Calculated properties

Calculations on gallium-doped SiGe (F-43m) with a dopant concentration of 8.7×10²⁰ atoms/cm³ (3.7% of the germanium replaced) (ordered alloy, periodic array of neutral dopants, at the undoped r2SCAN lattice, no spin-orbit coupling) with LAK on r2SCAN geometries (remark: the same calculation in HSE06 missed its lab check) yield a hole effective mass from the plasma frequency of 0.343 m_e and a bare plasma frequency ωp of 1.87 eV.
Calculations on the Er_Zn defect in ZnO (charge +1, no free-carrier scattering, 1e20 defects/cm³, averaged over directions) with PBEsol (partly with r2SCAN force constants) + T-matrix and Boltzmann transport (remark: the same calculation in r2SCAN missed its lab check on dopants that give free carriers) yield a lattice thermal conductivity at 300 K with defect scattering from the mass difference only of 32.0 W/m·K.
Calculations on Rh(111) with adsorbed cyclo-CCCHCHCHCH with rev-vdW-DF2 (remark: this method missed its lab check) yield a formation energy ΔEf with respect to gaseous CH₄ and H₂ of 6.02 eV.
Calculations on the reaction O-H* + MoCp2H2 → O-MoH(C5H5)2* + H2 (MoCp2H2 = bis(cyclopentadienyl)dihydridomolybdenum) on amorphous SiO2 with 4.1 OH per nm² (1.45 nm² cell, gas at 10 Pa) with transition-state theory on r2SCAN+rVV10 (remark: this method missed its lab check on sticking probabilities; a higher saddle may lie on the way; one patch of a glass that a learned potential made; the adsorbed and transition states count from slightly different forms of the surface; the reference surface relaxed to a lower form; the slab has a lower form; the surface rearranged as it relaxed) yield a log10 of the net rate per site in s⁻¹ at 150 °C, ignoring competing reactions of -3.8, a log10 of the net rate per site in s⁻¹ at 250 °C, ignoring competing reactions of -2.7, a log10 of the net rate per site in s⁻¹ at 350 °C, ignoring competing reactions of -2.3 and a log10 of the net rate per site in s⁻¹ at 450 °C, ignoring competing reactions of -2.0.
Calculations on the gas-phase dissociation HfCp(NH2)2⁺ → HfCp(NH2) + NH2⁺ with ωB97M-V//ωB97X-D3(BJ) (remark: not checked against measurements; spin-contaminated) yield an energy change on dissociation at 0 K of 9.98 eV.
With ωB97X-D3(BJ), we obtain for gaseous RhCp(NCMe)⁺ (doublet, cation of: (acetonitrile)(cyclopentadienyl)rhodium) a zero-point vibrational energy of 3.597 eV.
With PBE0-D3(BJ)//ωB97X-D3(BJ), we obtain for the reaction TiH₂(g) + e⁻ → TiH⁺(g) + H(g) + 2e⁻ (remark: not checked against measurements) a thermodynamic energy threshold E_thr at 0 K of 9.24 eV.
Calculations on HfOsGe in P6̄2m, #189 (r2SCAN structure) with PBEsol + Boltzmann transport with a constant relaxation time (remark: the same calculation in r2SCAN missed its lab check on Hall coefficients for a constant mean free path; a component's sign depends on the scattering that is assumed; so anisotropic that a polycrystal's value can lie far from the mean) yield an ordinary Hall coefficient for B ∥ a and ωcτ ≪ 1 at 295 K (RH < 0 for electrons) of 0.631 ×10⁻¹⁰ m³/C, a weak-field ordinary Hall constant at 295 K for a c-axis field (positive if hole-like) of -19.5 ×10⁻¹⁰ m³/C and a low-field ordinary Hall constant at 295 K, averaged over field directions (positive if hole-like) of -6.09 ×10⁻¹⁰ m³/C.